DFT results

rev-vdW-DF2//r²SCAN+rVV10 run on amorphous Ta2O5 surface with an OH density of 4.7 nm⁻², reaction O-H* + Si(nPr)(OMe)3 → O-Si(nPr)(OMe)2* + MeOH (Si(nPr)(OMe)3 = trimethoxy(propyl)silane), lateral cell area: 1.27 nm² (remark: r2SCAN+rVV10 missed its lab check on barriers; one patch of a glass that a learned potential made; the saddle may be that of another motion; the slab has a lower form) finished: reaction barrier from the adsorbed state = 0.99 eV, TS energy relative to separated reactants = -0.34 eV